Computed values

crystal & space group & system & theory & volume [Å³/atom] \\
\hline
CuAg$_{4}$Ba$_{2}$Ge$_{3}$ & P$\bar{4}$m2 & - & SCAN & 22.2 \\
ZrK$_{2}$PoO$_{6}$ & Fm$\bar{3}$m & - & PBEsol & 13.9 \\
Al$_{4}$NiCo$_{2}$Ru & P4/mmm & (100) plane strained biaxially by -2.4% & PBEsol & 11.6 \\
Al3SbAs2 & P-3m1 & - & LAK & 20.4 \\
Pd$_{8}$Y$_{3}$La$_{3}$ & R3 & - & PET-OMAD-S (machine-learned potential) & 21.4 \\
TlLiKSb & R3m & - & r²SCAN & 32.3 \\
NiAuIn & Imma & - & r²SCAN & 18.3 \\
AuCu2GaTe4 & Pmm2 & - & r²SCAN & 27.3 \\